Simulation summary

* SiF2(a) → SiF(a) + F(a) on the Si-terminated (110) face of Mo3Si: harmonic transition-state theory on rev-vdW-DF2 (remark: this method missed its lab check on barriers) log10 k_fwd (s⁻¹) at 200 °C 6.0, log10 k_fwd (s⁻¹) at 300 °C 7.0, log10 k_fwd (s⁻¹) at 400 °C 7.8, log₁₀(k_−1/s⁻¹), reverse step, per site with θ = 1 for each reacting adsorbate, T = 300 °C 8.4, log10 of the reactive sticking coefficient at 300 °C 0.0
* clean W(110) surface, surface W atom (bonded to 10 W, and to F of the adsorbate; level with the adsorbate-free surface's top heavy atom; one of 4 alike) beside reacted NF3 (split into N (on W) and 3 × F (on W)), coverage 0.88 per nm²: r2SCAN ΔSCF on r2SCAN+rVV10 geometries (remark: its lab check passed, but had no case like this; other products may be lower) W 4f7/2 core-level binding energy relative to EF (calibrated against one experimental peak) 31.39 eV, XPS chemical shift of W 4f7/2 from the substrate component 0.00 eV, initial-state W 4f7/2 chemical shift referenced to the substrate signal 0.13 eV, final-state (screening) contribution to the W 4f7/2 binding energy shift from the substrate line -0.13 eV
* CH2ICHO on Ru(0001): r2SCAN+rVV10//rev-vdW-DF2 (remark: the same calculation in rev-vdW-DF2 missed its lab check; some starts fell apart, so it may be short-lived) energy of adsorption (negative = exothermic) -2.48 eV, E_f (vs. H2O(g), CH4(g), HI(g), H2(g)) 1.08 eV
* perovskite BaTiO3, (001) film at -2% biaxial strain, space group P4mm, pseudocubic axes a ≤ b: r2SCAN+rVV10 (remark: not checked against measurements) length of lattice vector a 3.926 Å, b-axis length 3.926 Å, cell parameter along the c axis 4.131 Å, V/f.u. 63.66 Å3, mean metal–anion–metal bridging angle between octahedra 173.3 degrees
* Mn-doped Σ7 (321)[-111] symmetric tilt grain boundary of fcc Ir, substituting for Ir, 3.62 solute atoms per nm²: PBEsol + Landauer transport (remark: the same calculation in r2SCAN missed its lab check on pure metals' clean boundaries; what a magnetic solute adds depends strongly on the functional; may not be converged) solute-induced increase in specific grain boundary resistance 0.114 fΩ m², specific resistance (resistance × area) 0.838 fΩ m², mean electron reflectivity 62.8 %, Landauer–Büttiker conductance per unit area 0.7500 ×10¹⁵ S/m²
* Ge(111), with one H on each top Ge atom, etch step (*Ge)SiHF2 + HF(g) → *GeH + SiHF3(g) (HF breaking the last Si-Ge back bond), 1.25 nm² cell: r2SCAN+rVV10 (remark: this method missed its lab check on barriers) reaction barrier measured from the adsorbed initial state 1.28 eV, transition-state energy minus the sum of the isolated reactant energies 1.01 eV, reverse barrier from the adsorbed products 2.48 eV
* amorphous Al2O3 with 7.2×10¹⁴ OH/cm², reaction O-H* + Mo(PhEt)2 → O-Mo(PhEt)(PhEt·H)* (Mo(PhEt)2 = bis(ethylbenzene)molybdenum) at a full inhibitor layer of acetic acid (bound by AcOH + OH* → C2H3O2* + H2O; 5.4 per nm²), less one molecule per cell,, 1.11 nm² cell: r2SCAN+rVV10 (remark: not checked against measurements; a surface atom is drawn up, over an unknown barrier; an unconfirmed saddle; one patch of a glass that a learned potential made; the reference layer relaxed to a lower form; the slab has a lower form) transition-state level, with the zero of energy at the separated reactants 1.98 eV, energy barrier with respect to the adsorbed state 2.64 eV, shift of the transition-state energy by the inhibitor, inhibited less uninhibited surface, each at its best site 1.71 eV
* reaction AlH2(N(CH3)3)* → AlH2* + N(CH3)3* on Al-terminated γ-TiAl(110): r2SCAN+rVV10//rev-vdW-DF2 (remark: this method puts whole depositions too far uphill; the slab's lower magnetic state isn't used) reaction energy for separately adsorbed reactants and products 0.14 eV